{"formula": "AlCo₃Pt₂", "sg": "P2/m, no. 10", "case": "keeping the FeCo₃Pt₂ lattice", "xc": "AM05", "density of states within about 0.2 eV of the Fermi energy [states/eV per atom]": 1.283, "spin polarization near the Fermi level [%]": -48.60, "largest local magnetic moment (spin contribution) [μ_B]": 1.240}